r2SCAN-D4//ωB97X-D3(BJ) predicts that the removal of one fluorine atom from an isolated C₆F₁₄ molecule to leave CF₃CFCF₂CF₂CF₂CF₃ (parent molecule: perfluorohexane) (remark: not checked against measurements) has a D_0 of 4.73 eV.
HSE06 at r2SCAN's lattice predicts that interstitial H in zinc-blende GaAs in F-43m (charge -1, C3v symmetry, local vibrational mode: the highest of 2, mainly a stretch of Ga-H) has a harmonic mode frequency ω (64-site supercell, Brillouin zone sampled at one point) of 1455 1/cm.
r2SCAN on r2SCAN+rVV10 geometries predicts that Li in place of Al at the 180° domain wall on (11-20) in wurtzite AlN (the armchair inversion boundary, charge -2, one defect per 107 Å² of wall, wall moving held flat) (remark: not checked against measurements; uncorrected for its images' field, which can attract the wall) has an E_b (wall step through the defect, easier direction) of 1.694 eV, an energy barrier for the domain wall to step through the defect in the harder direction of 1.694 eV, an overall activation energy for the domain wall to cross the defect, easier direction of 2.160 eV and an E_a for domain-wall motion past the defect (overall, hard direction) of 2.160 eV.
RPBE//r2SCAN+rVV10 predicts that the reaction In(Me2amd)* + H(Me2amd)(g) → In(Me2amd)2* + H* (on O) (Me2amd = N,N'-dimethylacetamidinate) at a top In atom (originally bonded to 5 O) on bare (111) facet of bixbyite-structured In₂O₃ (1.78 nm² supercell) (remark: not checked against measurements; a state may be metastable) has a ΔE_rxn for the ligand-uptake step of 1.10 eV.
rev-vdW-DF2 on r2SCAN+rVV10 geometries gives one NO molecule in hydrogenated amorphous silicon carbonitride (a-SiCN:H, 39 at.% H, Si₃₆N₂₂C₂₈H₅₄ cell) (remark: not checked against measurements; the glass is a bond-switching model; the search can miss sites where the gas takes an electron or reacts) a ΔE_sol (free gas → lowest-energy site, negative if exothermic, median over 5 cells) of -0.31 eV.
rev-vdW-DF2 gives dissociation of adsorbed SiBrI₂ into SiI₂* and Br* on Si-terminated TaSi₂(10-12) (remark: not checked against measurements) a surface reaction energy ΔE, each adsorbate in its own cell of -0.28 eV.
rev-vdW-DF2 predicts that CHCCCH adsorbed on Ru(10-15) has a ΔE_ZPE upon adsorption of 0.02 eV, a net charge of the adsorbed species by Bader analysis of -0.97 e, a Δφ on adsorption at 1.35 nm² per adsorbate of -0.20 eV and a highest harmonic wavenumber of the adsorbate of 2998 1/cm.
ωB97M-V//ωB97X-D3(BJ) predicts that the gas-phase dissociative electron attachment e⁻ + MoCp(CO) → Mo(CO)⁻ + Cp (remark: not checked against measurements; a ground state's spin is unsure; spin-contaminated) has a reaction threshold energy from thermochemistry at 0 K of 3.26 eV.
r2SCAN+rVV10 gives one Mo atom on defect-free freestanding single-layer GaS (remark: not checked against measurements; the top is a crossing of two electronic states; the highest hop lies on one face, not in the crossing; assumes that the spin changes freely) a ΔE‡ for passage through the sheet from the most stable site of 2.36 eV.
ωB97X-D3(BJ) predicts that the gas-phase reaction HfCp2Cl2 + Si(OH)(NH2)3 → Hf(OSi(NH2)3)CpCl2 + CpH (second reactant: a molecular model of a silanol on nitride; surface modeled: silicon nitride) has an internuclear separation of the reacting Hf–C bond in the first reactant of 2.48 Å, a Mayer bond order of the first reactant's reacting hafnium–carbon bond of 1.80, a Hirshfeld charge of Hf in the first reactant of 0.51 e, a separation between the H and O atoms of the second reactant's reacting bond of 0.96 Å and a H-O Mayer BO (reacting bond, reactant 2) of 0.94.
HSE06 on r2SCAN geometries gives a Ga atom (neighbours O at 1.82, 1.88 and 1.88 Å; nearest metal Ga at 3.15 Å; 1.83 Å from the defect) with the most spin in its sphere at an O vacancy (charge +1; the missing O was bonded to 3 Ga; nearest metals Ga at 1.8 Å, Ga at 1.9 Å, Ga at 2.2 Å, Ga at 3.4 Å and Ga at 3.5 Å) in amorphous form of Ga₂O₃ (remark: not checked against measurements; a learned potential made the glass; this method's Ga and In couplings were 30 to 70% too small in two measured radicals; the isotropic part lacks core polarization; this form is never the stable one in HSE06) an isotropic component of the ⁶⁹Ga hyperfine coupling tensor of 2525 MHz, a principal ⁶⁹Ga hyperfine coupling constant of smallest magnitude of 2447 MHz, a ⁶⁹Ga hyperfine principal value (intermediate in magnitude) of 2448 MHz and a ⁶⁹Ga hyperfine coupling A_zz (largest-magnitude principal value) of 2681 MHz.
hybrid DFT (HSE06) predicts that a Si dangling bond (backed by three Si, a centre of the Pb family) near the interface of interface between SiO₂ and Si(111) in model 2 (depth in Si = 1.1 Å, relative to interface 2) (remark: one site in one model; this method failed its lab check) has an optical (vertical) transition level ε_opt(-1→0) above the valence band edge of Si of 0.49 eV, an E_relax after vertical transition (-1 → 0) of 0.50 eV and a mass-weighted displacement ΔQ between charge states 0 and -1 of 3.0 amu^½ Å.
RPBE gives a Si DB backed by three Si atoms near the Si(001)/HfSiO₄ interface (0.6 Å into the Si from interface 1, the upper (001) face of Si against HfSiO4, total charge 0, reaction: Si• + HF → Si-F + H) (remark: one path at one site in one model; the released atom ends up bonded, not free; more than one step, with one saddle converged; not checked against measurements) a barrier for the forward reaction of 1.21 eV and an activation energy of the reverse reaction of 0.36 eV.
ωB97M(2)//PBE0-D3(BJ) gives the gas-phase reaction Pt(CH3)2(CO)2 → Pt(CO)2 + C2H6 (remark: the same calculation in ωB97M-V missed its lab check on main-group barriers) an activation enthalpy at 298 K (one step) of 191.8 kJ/mol.
rev-vdW-DF2 predicts that the Si(CH₃)₃(OC(CF₃)(CHC(CF₃)(O)))/Cu(111) adsorption system has a ΔE_ZPE upon adsorption of -0.06 eV, a net charge of the adsorbed species by Bader analysis of -0.99 e, a Δφ on adsorption at 1.41 nm² per adsorbate of -0.33 eV and a highest harmonic wavenumber of the adsorbate of 3079 1/cm.
DFT (r2SCAN) predicts that Ru on Nb's site in ferroelectric LiNbO3 in R3c has a Bader charge of the Ru atom in charge state -3 of 1.49 e.
r2SCAN-D4//PBE0-D3(BJ) gives the gas-phase reaction La(hmds)3 → La(hmds)2 + hmds (hmds: bis(trimethylsilyl)amido) (remark: not checked against measurements) a BDE_298 of 464.9 kJ/mol.
LAK on r2SCAN geometries gives an O atom (neighbours Ga at 1.90 Å (which has 3 O), Ga at 1.91 Å (4 O), Ga at 1.93 Å (4 O); 2.35 Å from the defect) at an O vacancy (charge +1; the missing O was bonded to 1 In, 1 Ga and 1 Zn; nearest metals Ga at 1.7 Å, Zn at 1.9 Å, In at 2.3 Å, Ga at 2.8 Å and Ga at 3.3 Å) in low-density amorphous structure of InGaZnO₄ at 5.53 grams per cubic centimetre (remark: a learned potential made the glass; this form is never the stable one in HSE06) an atomic s spin population ρ_s in the PAW sphere of 0.006 electrons and a p-orbital spin population in the atom's PAW sphere of 0.063 electrons.
DFT (r2SCAN) predicts that Sc-doped wurtzite AlN (25% of cations replaced), dopants in full columns along [0001] (Al₃₆Sc₁₂N₄₈ supercell, cell shape and volume relaxed to zero stress) (remark: the same calculation in r2SCAN+rVV10 missed its lab check) has a k_t² of 14.2 %.
DD-r2SCAN predicts that S substituting for O (SO) in monoclinic zirconium(IV) oxide in P2₁/c, #14 (O sublattice position coordinated by 3 Zr atoms, mean separation 2.09 Å, total spin magnetization 1 μB (charge state +5), 0 μB (charge state +4), metastable state of the +4 defect) (remark: it has rearranged away from the named sites; one charge is never the lowest (negative U); an unsure charge correction) has a mass-weighted displacement ΔQ between charge states +5 and +4 of 2.35 amu^½ Å and a largest atom displacement on changing charge state, +5/+4 of 0.15 Å.
r2SCAN+rVV10 predicts that the reaction HfCl4 → HfCl3* + Cl* at a full inhibitor layer of butanethiol (bound by BuSH → C4H9S* + ½ H2; 5.6 per nm²) on bare TiN(100) (1.78 nm² cell) (remark: not checked against measurements; other bonds change too; the inhibitors move aside, over an unknown barrier; the reference layer relaxed to a lower form) has an energy change of reaction from isolated reactants to adsorbed products of 0.54 eV.
PBEsol on HSE06 geometries gives C on O's site next to Mg on Si's site in alpha-quartz SiO2 in P3221 (charge 0, spin 1, about C1 symmetry) (remark: the ground state is unsure) a net unpaired spin on all carbon atoms combined of 1.50 electrons, a net unpaired spin on all magnesium atoms combined of 0.01 electrons, a net unpaired spin on all oxygen atoms combined of 0.36 electrons and a net unpaired spin on all silicon atoms combined of 0.13 electrons.
DFT (r2SCAN) gives B substituting for Si at the coincidence interface of B20 CoSi(001) with Ti-terminated TiN(111) (substituting for Si 1.9 Å from the interface plane, one solute atom per 1.15 nm², matched at 6:15 surface cells, rotated by 0°, TiN strained by 1.5% and -2.4%) (remark: not checked against measurements; an idealized interface, with no sites tried inside the TiN; the host has moments that may be an artifact; the interface was relaxed in a higher electronic state) an energy of the segregated solute minus that of the solute on a substitutional site in bulk CoSi of -0.63 eV.
r2SCAN+rVV10 gives pseudomorphic Ru on Rh(110) (1 monolayer) (remark: the slab's magnetism may be an artefact) an electronic work function (EWF) of 4.48 eV, a shortest interfacial bond length to substrate Rh of 2.54 Å, a mean Bader charge per first-layer atom of 0.12 e, an absolute Hirshfeld spin moment per atom of the top layer of 0.82 μB and an E_d − E_F of the surface layer of -1.53 eV.
ωB97M-V//ωB97X-D3(BJ) gives the gas-phase dissociative electron attachment e⁻ + W(NtBu)(NMe2)2 → W(NtBu)(NMe2)⁻ + NMe2 (remark: not checked against measurements; a ground state's spin is unsure) a reaction threshold energy from thermochemistry at 0 K of 2.89 eV.
DFT (PBEsol) gives the band of the Si-O stretch of O bonded to Mo and Si (mixed with the Mo-O stretch of O bonded to Mo and Si; bend of OH bonded to Si; one mode per cell) at the reacting site after the step O-H* + MoO2Cl2 → O-MoO2Cl* + HCl on OH/H-terminated Si(100)-(2×1) (one of each per dimer, all OH on the same side of the dimer row) (1.2 nm² surface cell) (remark: not checked against measurements; the product may have lower forms; rough, from few k-points) an in-plane IR intensity per cell (x + y) of 340 km/mol.
DD-PBE0 gives hydrogen interstitial (H_i) in amorphous In-Zn oxide with In:Zn = 1:2 (Δμ = 0 relative to ½H₂, E_F = CBM, sample 7 with 156 atoms) (remark: a learned potential made the glass; not checked against measurements) an energy of formation at the most favourable site (charge -1, only the hydride included at -1) of 0.50 eV.
r2SCAN ΔSCF gives a Ga atom (neighbours O at 1.89, 1.97, 1.97 and 2.06 Å; H at 1.64 Å; nearest metal Ga at 3.02 Å; 1.64 Å from the defect) at interstitial H (charge -1; as H on metal; nearest metals Ga at 1.6 Å, Zn at 1.8 Å, Ga at 3.0 Å, Ga at 3.3 Å and Zn at 3.4 Å) in amorphous In-Ga-Zn-O (In:Ga:Zn = 1:3:2) (remark: not checked against measurements; a learned potential made the glass; usually not the lowest form at this charge; without the cell's charged background, about 0.2 eV higher per unit of positive charge) a gallium 2p core-level binding energy minus its mean value in the film without defects of -0.23 eV.
r2SCAN-D4//ωB97X-D3(BJ) predicts that the gas-phase dissociation CoCp(C2H4)2 → Co(C2H4)2 + Cp (remark: not checked against measurements; the double hybrid and the other functionals disagree) has a D_0 of 2.96 eV.
RPBE//r2SCAN+rVV10 gives the reaction Zn* + 2 F* + 2 SiBr4(g) → Zn vacancy + ZnBr2(g) + 2 SiFBr3(g) at a top Zn atom (originally bonded to 5 F) on ZnF₂ (110) surface (1.65 nm² supercell) (remark: r2SCAN+rVV10 missed its lab check on which materials etch) a ΔE_rxn per atom removed (overall reaction) of -0.64 eV.
r2SCAN+rVV10 predicts that Si(CH3)3N(CH3)2(ads) on clean Mo(110) (undissociated, 0.89 molecules/nm²) (remark: at best metastable, as a reacted form is lower in r2SCAN+rVV10) has a shortest N_ads–Mo_surf bond distance of 2.43 Å, a largest change in Si-N bond length on adsorption of 0.087 Å, a largest change in C-N bond length on adsorption of 0.031 Å and a largest change in C-H bond length on adsorption of 0.013 Å.
ωB97M-V//r2SCAN+rVV10 gives (cyclopentadienyl)tris(dimethylamido)hafnium adsorbed on a full inhibitor layer of aniline (bound by aniline + OH* → C6H6N* + H2O; 4.2 per nm²), less one molecule per cell, on a-HfO₂ (6.7 OH/nm²) (surface cell area 1.19 nm²) (remark: not checked against measurements; one patch of a glass that a learned potential made) a molecular adsorption energy, E(surface + molecule) − E(surface) − E(molecule) of -0.94 eV.